formula & case & method & remark & result \\
\hline
the 180° domain wall on (110) in polar orthorhombic (Pca21) Hf0.5Zr0.5O2 & with the tetragonal pattern reversed and the polar layers in register, cations ordered in planes that alternate along c & LDA on r²SCAN+rVV10 geometries & not checked against measurements & wall energy 158.1 mJ/m²; barrier for the whole wall to move one step (with oxygen staying in its cation tetrahedron) 559.6 mJ/m² \\
(11-20)-plane 180° domain wall of wz-ZnO & armchair IDB, -1% biaxial strain in the c-plane & HSE06 on r²SCAN+rVV10 geometries & not checked against measurements & wall energy 176.5 mJ/m²; barrier for the whole wall to move one step 148.6 mJ/m² \\
(10-10)-plane 180° domain wall of wz-BN & IDB* boundary on {10-10}, +2% equibiaxial strain ⊥ c & r2SCAN & not checked against measurements & wall energy 743.9 mJ/m²; barrier for the whole wall to move one step 1581.6 mJ/m²; change in polarization across the wall 413.5 μC/cm² \\
(31-40)-plane 180° domain wall of wz-InN & IDB* domain wall, kink-to-kink distance 3½ cells, elementary step carried by the kinks already present & HSE06 on r²SCAN+rVV10 geometries & not checked against measurements & wall energy 223.9 mJ/m²; barrier for the whole wall to move one step 101.5 mJ/m² \\
tetragonal PbTiO3 with a 180° domain wall parallel to (110) & biaxially strained by -1% in the plane perpendicular to the polarization & r²SCAN+rVV10 & not checked against measurements & wall energy 235.2 mJ/m²; barrier for the whole wall to move one step 209.8 mJ/m²; change in polarization across the wall 212.5 μC/cm²; expansion across the wall 2 pm; largest Bloch-like polar displacement in the wall 0.000 Å \\
180° domain wall on the (010) plane of Pca2_1 HfO2 & with the tetragonal pattern reversed and the polar layers shifted by half a cell, strained across the polar axis by 0% along a and -3% along b & r²SCAN+rVV10 & not checked against measurements; a lower form on the path isn't counted & wall energy 368.4 mJ/m²; barrier for the whole wall to move one step (with oxygen staying in its cation tetrahedron) 648.1 mJ/m²; field that removes the barrier for the whole wall to move at 0 K (with oxygen staying in its cation tetrahedron) 47 MV/cm \\
tetragonal KNbO3 with a 180° domain wall parallel to (100) & biaxially strained by -3% in the plane perpendicular to the polarization & PBEsol & not checked against measurements & wall energy 43.8 mJ/m²; change in polarization across the wall 129.2 μC/cm² \\
(10-10)-plane 180° domain wall of wz-Al0.917Y0.083N & zigzag IDB*, single disorder realization, 216 sites & LDA on r²SCAN+rVV10 geometries & not checked against measurements & wall energy 190 mJ/m²; mean barrier for the wall to move one step, held flat 505 mJ/m² \\